DFT results

I6 Li1 Na2 Sb1 in P4/m
functional: hybrid DFT (HSE06)
calculated Eg: 0.47 eV